Simulation summary

Compound, Case, Functional, Remark, Result
adsorbed CC(O)CC(CF3)O on θ-CuAl2(101) with mixed Al/Cu termination, -, RPBE//rev-vdW-DF2, the same calculation in rev-vdW-DF2 missed its lab check, "formation energy relative to CH4(g), H2O(g), HF(g) and H2(g) 10.43 eV"
oxygen interstitial close to the SiO2/Si3N4 interface, "3.0 Å into the amorphous SiO2 from interface 1, bonded to 2 Si at charge 0, bonded to 2 Si at charge -2, Fermi level at the VBM of amorphous Si3N4, against O2 molecules", HISS, one site in one model; its depth differs with its charge; not checked against measurements, E_form(q = -1) 3.09 eV
cyclo[CH(SiI2)CHCHCHCH] on the Sc/Si-terminated ScSi(010) surface (c < a < b setting), -, RPBE//rev-vdW-DF2, "the same calculation in rev-vdW-DF2 missed its lab check; some starts fell apart, so it may be short-lived", "formation energy relative to HI(g), SiH4(g), CH4(g) and H2(g) 4.22 eV"
As-vacancy defect close to the Al2O3-on-InAs(001) interface (InAs termination: In), "8.2 Å into the InAs from interface 2, the lower cation-terminated (001) face of InAs against Al2O3, at a site bonded to 4 In, Fermi level at the VBM of InAs, against grey As", r2SCAN meta-GGA, one site in one model; includes a wider rearrangement of the stack; not checked against measurements, E_form(q = -3) 5.07 eV
OOH on O-precovered Rh(111) (11.9 O/nm²), supercell area of 1.01 nm², rev-vdW-DF2, "this method missed its lab check on clean surfaces; the layer rearranges into a higher form than its reference, and a lower one may exist; an adsorbed state may be short-lived", "E_f (vs. H2O(g), H2(g)) 3.93 eV"
CH2CHCH2 adsorbed on the N/Ti-terminated TiN(100) surface, -, r2SCAN+rVV10//rev-vdW-DF2, the same calculation in rev-vdW-DF2 missed its lab check, "E_f (vs. CH4(g), H2(g)) 2.61 eV"
Pt(CH2)(CH3)(CO)2_ads on platinum (111), -, optB88-vdW//rev-vdW-DF2, the same calculation in rev-vdW-DF2 missed its lab check; a bond is so stretched that an adsorbate may be little more than its pieces; a ligand is bound by another atom than usual, "reaction energy to form it from solid platinum and gaseous CH4, H2O and H2 3.58 eV"
AlH(CH3)2F adsorbed on the Al/Ru-terminated RuAl(110) surface, -, rev-vdW-DF2, this method missed its lab check, "reaction energy to form it from solid aluminum and gaseous CH4, HF and H2 -1.89 eV"
O interstitial at SiO2/polar Al0.25Ga0.75N interfaces, "0.5 Å into the amorphous SiO2 from interface 2, the N face, (000-1), of Al0.25Ga0.75N against SiO2, bonded to 1 Ga + 1 Si at charge +2, bonded to 1 Ga + 1 Si at charge -2, Fermi level at the VBM of Al0.25Ga0.75N, against O2 molecules", HISS, one site in one model; the defect moves or rebonds away from this site; not checked against measurements, E_form(q = +1) -1.34 eV; E_form(q = 0) -0.08 eV
N on Si's site near the interface of pseudomorphic Si0.75Ge0.25 on Si(001), "7.2 Å into the Si from interface 1, at a site bonded to 4 Si, Fermi level at the VBM of Si0.75Ge0.25, against N2 molecules and Si", r2SCAN meta-GGA, one site in one model; not checked against measurements, E_form(q = +1) 1.51 eV; E_form(q = 0) 1.43 eV; E_form(q = -1) 1.85 eV
"substitutional gallium (Ga_Hf) near the interface in an amorphous HfO2-on-InGaZnO4 stack, both layers amorphous", "5.9 Å into the amorphous HfO2 from interface 2, at a site bonded to 7 O, Fermi level at the VBM of amorphous InGaZnO4, against α-Ga and hcp Hf", HISS, one site in one model; a hybrid's energy for a metal is a doubtful reference; not checked against measurements, E_form(q = +1) 5.20 eV; E_form(q = 0) 7.85 eV; E_form(q = -1) 9.30 eV
HfCp2(NH)Cl2 adsorbed on Hf/N-terminated HfN(100), -, optB88-vdW//rev-vdW-DF2, the same calculation in rev-vdW-DF2 missed its lab check, E_f [Hf(s)/CH4(g)/HCl(g)/NH3(g)/H2(g) references] 2.79 eV
interstitial O near the interface of SiO2 on Si(110), "4.8 Å into the amorphous SiO2 from interface 1, bonded to 2 Si at charge 0, bonded to 2 Si at charge -2, Fermi level at the VBM of Si, against O2 molecules", r2SCAN meta-GGA, one site in one model; the defect moves or rebonds away from this site; not converged with the cell's size; its depth differs with its charge; not checked against measurements, E_form(q = -2) 0.60 eV
Al(N(CH3)2)(MeCp) adsorbed on Al-terminated D023-ZrAl3(110), -, r2SCAN+rVV10//rev-vdW-DF2, the same calculation in rev-vdW-DF2 missed its lab check, "reaction energy to form it from solid aluminum and gaseous CH4, NH3 and H2 6.69 eV"
oxygen vacancy in amorphous In–Hf–O (In:Hf = 5:1), "mean over sites, Fermi level at the conduction band minimum, against ½O2", r2SCAN meta-GGA, "a learned potential made the glass; not checked against measurements; some of its traps are shallow in r2SCAN, and may ionise in a larger cell", "E_form, charge state 0 3.72 eV"
O at an interstitial site in amorphous Ga-Zn oxide (Ga:Zn = 5:1 at. ratio), "mean over 4 sites with 3 Ga around the defect's anion, Fermi level at the conduction band minimum, against ½O2", HSE06 hybrid DFT, "a learned potential made the glass; not checked against measurements, and a related check on crystals missed", "E_form, charge state -2 -2.21 eV"